{"formula": "hexagonal GaN", "case": "defect pair of an iron atom occupying a gallium lattice site and a gallium-site vacancy, charge -3, spin 5/2, about C1 symmetry, nucleus: N with 1 Fe at 1.83 Å and 2 Ga at 1.85 to 1.86 Å, 1.83 Å from the atom with the most spin", "xc": "HSE06", "isotropic ¹⁴N hyperfine coupling a [MHz]": 6.91, "axial ¹⁴N hyperfine coupling b (A∥ = a + 2b) [MHz]": 1.42, "quadrupole coupling eQVzz/h of ¹⁴N [MHz]": 1.25, "field-gradient asymmetry η": 0.74, "net spin on the atom (in its Voronoi cell) [electrons]": 0.349, "net s spin on the atom (in its PAW sphere) [electrons]": 0.015}
{"formula": "orthorhombic ZrPdSi", "sg": "Pnma", "case": "r2SCAN structure, axes b < a < c", "xc": "r²SCAN + spin-orbit coupling", "remark": "its Fermi surface is small, so slight doping could change this greatly", "product ρλ of resistivity and mean free path (constant mean free path, along a) [×10⁻¹⁶ Ω m²]": 172, "product ρλ of resistivity and mean free path (constant mean free path, along b) [×10⁻¹⁶ Ω m²]": 116, "product ρλ of resistivity and mean free path (constant mean free path, along c) [×10⁻¹⁶ Ω m²]": 194, "product ρλ of resistivity and mean free path (constant mean free path, from the conductivity's mean over directions) [×10⁻¹⁶ Ω m²]": 153}
{"formula": "neutral Co atom interacting with a neutral Re atom in vacuum", "case": "lowest electronic state found, spin-unrestricted", "xc": "scalar-relativistic PBE0", "remark": "unlike r2SCAN's", "net number of unpaired spins (1.5 Å apart)": 2, "net number of unpaired spins (1.8 Å apart)": 6}
{"formula": "CuAu-type LiBi", "case": "(100) top surface, current in that plane and perpendicular to [010], single crystal with fully diffuse surfaces", "xc": "r²SCAN + a Boltzmann size-effect model", "remark": "not checked against measurements; its bulk resistivity comes from a calculation that missed its lab check", "square-wire resistivity at 295 K (5 nm wide) [μΩ cm]": 51.6, "square-wire resistivity at 295 K (10 nm wide) [μΩ cm]": 36.4, "square-wire resistivity at 295 K (20 nm wide) [μΩ cm]": 28.9}
{"formula": "reaction AlI* → Al* + I* on Al-terminated γ-TiAl(110)", "xc": "rev-vdW-DF2", "remark": "this method missed its lab check", "activation barrier from the adsorbed reactant [eV]": 0.77, "energy of the transition state relative to the gas-phase reactant [eV]": -1.70}
{"formula": "amorphous InGaZnO4 of low density (5.53 g/cm³)", "case": "O atom (bonded to 1 Ga and 3 Zn; 3.73 Å from the defect) at an O vacancy (charge 0; the missing O was bonded to 2 In and 1 Ga; nearest metals Ga at 1.2 Å, In at 1.8 Å, In at 2.6 Å, Ga at 3.3 Å and Zn at 3.6 Å)", "xc": "HSE06 on r²SCAN geometries", "remark": "such values missed their lab check; a learned potential made the glass", "quadrupole coupling C_Q of ¹⁷O [MHz]": 2.65}
{"formula": "gaseous Pt(MeCp)Me3", "case": "name: trimethyl(methylcyclopentadienyl)platinum", "xc": "ωB97M-V without VV10//ωB97X-D3(BJ)", "remark": "not checked against measurements", "mean static electronic polarizability [Å³]": 21.7}
{"formula": "the gas-phase silylation ScCl3 + Si2H6 → Sc(SiH3)Cl2 + SiH3Cl", "xc": "PW6B95-D3(BJ)//ωB97X-D3(BJ)", "remark": "not checked against measurements", "reaction enthalpy at 298 K [kJ/mol]": 132.8}
{"formula": "complex of one oxygen vacancy and 2 hydrogen atoms near the a-HfO2/a-InGa3Zn2O8 interface", "case": "1.0 Å into the amorphous HfO2 from interface 1", "xc": "HSE06", "remark": "one site in one model; one charge is only metastable; the passivant doesn't stay bonded at the defect; includes a wider rearrangement of the stack; this method missed its lab check", "transition level above valence band of amorphous InGa3Zn2O8 (+4/+3) [eV]": 5.36, "transition level above valence band of amorphous InGa3Zn2O8 (+4/+2) [eV]": 3.11}
{"formula": "ferroelectric orthorhombic (Pca2_1) HfO2(001) sandwiched between CoAl(110) electrodes under short-circuit conditions", "case": "8 cation planes thick, CsCl-type CoAl strained to fit the film, abrupt single-domain model, polarization counted from cubic fluorite", "xc": "spin-polarized r²SCAN+rVV10 on geometries relaxed without spin", "remark": "the same calculation in HSE06 missed its lab check; the electrode is strained by up to 7.3%", "electron barrier (interface that the polarization points away from) [eV]": 1.75, "electron barrier (interface that the polarization points toward) [eV]": 2.77, "hole barrier (interface that the polarization points away from) [eV]": 3.29, "hole barrier (interface that the polarization points toward) [eV]": 2.27}
{"formula": "substitutional Si on the Hf site with a paired O vacancy at the 180° domain boundary on the (010) plane in polar Pca2₁ Hf0.5Zr0.5O2", "case": "with the tetragonal pattern kept and the polar layers in register, cations ordered in planes that alternate along c, charge 0, defect at (0, 0, 0) and (0.25, -0.25, 0.25) of the non-polar parent's cell, 3-fold O site, one defect per 53 Å² of wall", "xc": "r²SCAN+rVV10", "remark": "not checked against measurements; the defect partly reverses its neighbours", "size of its energy difference between the two domains [eV]": 0.340}
{"formula": "rutile TiO2", "sg": "P42/mnm", "case": "Cu on Ti's site, charge +2, spin 5/2, about C1 symmetry, nucleus: O with 3 Ti at 1.91 to 2.03 Å, 3.51 Å from the atom with the most spin, mean of 2 alike", "xc": "HSE06", "remark": "a lower, rearranged state exists; the sign means little, as η is near 1", "quadrupole coupling eQVzz/h of ¹⁷O [MHz]": 1.45, "field-gradient asymmetry η": 0.90}
{"formula": "zinc-blende GaAs", "case": "erbium atom occupying a gallium lattice site, neutral", "xc": "r²SCAN", "on-site force constant of Er (in any direction) [eV/Å²]": 10.9}
{"formula": "MoO2I2 + BH3 → MoH(O)(BH2O)I2 (addition, gas phase)", "xc": "CCSD(T)//ωB97X-D3(BJ)", "remark": "not checked against measurements", "reaction enthalpy at 298 K [kJ/mol]": -93.3}
{"formula": "NH3-facilitated splitting of the Si–N linkage of Si(NH2)3-N(SiH3)2 (a molecular model of silicon nitride) by water in aqueous media", "case": "3 further explicit waters, etchant at 1 mol/L, associative path", "xc": "ωB97M-V/C-PCM//B3LYP-D4", "remark": "this method missed its lab check", "Gibbs energy of the fourth transition state relative to the separated reactants (H transfer, 25 °C) [kJ/mol]": 76.8, "Gibbs energy of the fourth intermediate relative to the separated reactants (adduct, 25 °C) [kJ/mol]": 62.6, "Gibbs energy of the fifth transition state relative to the separated reactants (Si-N breaks, 25 °C) [kJ/mol]": 62.8, "Gibbs energy of the product complex relative to the separated reactants (25 °C) [kJ/mol]": -20.1}
{"formula": "HfCl4/hexagonal La2O3(0001) (clean)", "case": "coverage 0.83 per nm², intact", "xc": "RPBE-D3//r²SCAN+rVV10", "remark": "not checked against measurements", "adsorption energy (negative if bound) [eV]": -2.16}
{"formula": "reaction Rh(EtCp)(CO)2(g) + 41/2 H2O2(g) → Rh(s) + 9 CO2(g) + 25 H2O(g)", "xc": "ωB97M-V with measured sublimation enthalpies", "remark": "this method missed its lab check", "reaction enthalpy at 298 K [eV]": -67.75}
{"formula": "gas-phase reaction Si(NHMe)(NMe2)3 → SiH(NMe2)3 + HN=CH2", "xc": "ωB97M(2)//PBE0-D3(BJ)", "remark": "not checked against measurements", "activation enthalpy at 298 K (one step) [kJ/mol]": 332.0}
{"formula": "clean ruthenium (0001) surface", "case": "reaction [CH3O3S]* + Ru(EtCp)2 → EtCp* + [CH3O3S]Ru(EtCp)* (Ru(EtCp)2 = bis(ethylcyclopentadienyl)ruthenium) at a full inhibitor layer of methanesulfonic acid (bound by MeSO3H → CH3SO3* + ½ H2; 5.7 per nm²), 1.57 nm² cell, gas at 10 Pa", "xc": "transition-state theory on r²SCAN+rVV10", "remark": "not checked against measurements; a surface atom is drawn up, over an unknown barrier; an inhibitor lifts off the surface, over an unknown barrier; from a constrained structure, not a true saddle; includes a rearrangement of the surface; the final products' energy is unknown; with estimated vibrations", "log10 of the net rate per site in s⁻¹, ignoring competing reactions (150 °C)": -84.6, "log10 of the net rate per site in s⁻¹, ignoring competing reactions (250 °C)": -68.8, "log10 of the net rate per site in s⁻¹, ignoring competing reactions (350 °C)": -57.9}
{"formula": "unsupported defect-free monolayer hexagonal BN carrying a single sulfur atom", "case": "where it lands", "xc": "r²SCAN+rVV10", "distance from the sheet's mid-plane [Å]": 1.98, "Bader charge of S [e]": -0.25, "magnetic moment in the PAW sphere of S [μB]": 0.00, "shortest distance from the guest S to the sheet's N [Å]": 1.88, "largest displacement of an atom of the sheet [Å]": 0.30, "net spin moment [μB]": 0.00}
{"formula": "the reaction Si2Cl6* → 2 SiCl3* on Si-terminated TiSi(210) (axes b < c < a)", "xc": "harmonic transition-state theory on rev-vdW-DF2", "remark": "this method missed its lab check on barriers; DFT didn't follow the whole path", "log10 of the forward rate constant in s⁻¹ (200 °C)": 8.9, "log10 of the forward rate constant in s⁻¹ (300 °C)": 9.6, "log10 of the forward rate constant in s⁻¹ (400 °C)": 10.1, "log10 of the backward rate constant in s⁻¹ (300 °C, per site at unit coverages)": -10.5, "log10 of the reaction probability per collision from the gas (300 °C)": -0.1}
{"formula": "Ru_5 cluster adsorbed on bare tetragonal W2N(001) adopting the β-Mo2N structure", "case": "unreacted with the surface", "xc": "PBEsol", "remark": "the same calculation in r2SCAN+rVV10 missed its lab check; a larger cell may hold a lower, longer shape; rests on an intact structure that is metastable against reacting with the surface; the surface is metastable, as it has a lower form", "energy of the heaped or upright form less the flat-lying form [eV]": 0.88}
{"formula": "P at the Σ3 (111)[1-10] symmetric tilt grain boundary in bcc Mo", "case": "most stable interstitial site, one solute atom per 0.69 nm²", "xc": "r²SCAN", "remark": "this method missed its lab check", "segregation energy from a substitutional site in bulk Mo (negative if bound) [eV]": -1.83}
{"formula": "the transition state of the gas-phase ligand exchange TiF4 + SiH3N(CH3)2 → Ti(N(CH3)2)F3 + SiH3F", "case": "singlet path", "xc": "ωB97X-D3(BJ)", "magnitude of the imaginary frequency [cm-1]": 107, "total Hirshfeld charge on the first reactant's atoms [e]": -0.14}